Simulation summary

At the transition-state theory on ωB97M-V//r2SCAN+rVV10 level, HfCl4 adsorbed on a full inhibitor layer of (dimethylamino)trimethylsilane (bound by SiMe3(NMe2) + H* → SiC3H9* + C2H7N; 2.0 per nm²), less one molecule per cell, on β-Si3N4(0001) with 6.0 OH and 6.0 NH per nm² (1.50 nm² cell, gas at 10 Pa) (remark: not checked against measurements; the slab has a lower form; with estimated vibrations) shows a log10 of the equilibrium fractional coverage by the intact molecule, ignoring reactions (250 °C) of 0.0.